Computed values

DFT (r2SCAN) gives KMgP (space group P4/nmm) (remark: without LO-TO splitting) a top zone-centre optical mode of 349 cm⁻¹.
PET-OMat-S (machine-learned potential) gives Ag5PS4I2 (space group No. 38) (remark: without LO-TO splitting) a top zone-centre optical mode of 484 cm⁻¹.
DFT (PBEsol) gives MgPbSeTe (space group No. 156) (remark: without LO-TO splitting) a top zone-centre optical mode of 275 cm⁻¹.
DFT (LDA) gives a 2D sheet of Bi2Se2Te (both in-plane lattice constants changed by -1%) (remark: without LO-TO splitting) a top zone-centre optical mode of 180 cm⁻¹.
PET-OMAD-S (machine-learned potential) gives Al2Ga3InN6 (space group No. 146) (remark: without LO-TO splitting) a top zone-centre optical mode of 715 cm⁻¹.
MACE-MPA-0+D3(BJ) (machine-learned potential) predicts that In7N2P3As2 (space group No. 8) (remark: without LO-TO splitting) has a top zone-centre optical mode of 480 cm⁻¹.
PET-OMat-S (machine-learned potential) gives Sc3BSn (space group No. 221) (uniaxial [111] strain of -2%) (remark: without LO-TO splitting) a top zone-centre optical mode of 504 cm⁻¹.
PET-OMat-S (machine-learned potential) gives Al5Ru3Co2 (space group No. 65) (remark: without LO-TO splitting) a top zone-centre optical mode of 378 cm⁻¹.
SevenNet-0 (machine-learned potential) predicts that Ru3Nb2Ta (space group No. 123) (remark: without LO-TO splitting) has a top zone-centre optical mode of 145 cm⁻¹.
MACE-MPA-0 (machine-learned potential) predicts that Fe2MnNi9 (space group Cmmm) (remark: without LO-TO splitting) has a top zone-centre optical mode of 274 cm⁻¹.
MACE-MPA-0 (machine-learned potential) predicts that MnSnO4 (space group Cmmm) (remark: without LO-TO splitting) has a top zone-centre optical mode of 662 cm⁻¹.
SevenNet-0 (machine-learned potential) gives PtS (space group No. 131) (under biaxial strain of -1% in the (001) plane) (remark: without LO-TO splitting) a top zone-centre optical mode of 382 cm⁻¹.